First-principles data

B8N7P (Cm) (+1.6% strain along [100], no Poisson relaxation) was studied in GGA-PBE, where its computed direct gap Eg,dir equals 0.671 eV.

Within GW (G0W0 from PBE), the magnesium oxide MgO (F-43m) is found to have a computed direct gap Eg,dir of 5.610 eV. In experiments on MgO (Fm-3m), the band gap is 7.83 eV.